DFT results

tetragonal CrSnVO6 (chromium tin vanadium oxide) [P42nm, No. 102], T/K = 300 by r2SCAN+U → lattice thermal conductivity within one 100 nm grain (a) 5.6 W/(m K), lattice thermal conductivity within one 100 nm grain (b) 5.6 W/(m K), lattice thermal conductivity within one 100 nm grain (c) 5.1 W/(m K)
monoclinic Ba2CaP2 (barium calcium phosphide) [P21/c, No. 14] by r2SCAN+rVV10 (remark: without LO-TO splitting) → highest zone-center phonon frequency 305 cm⁻¹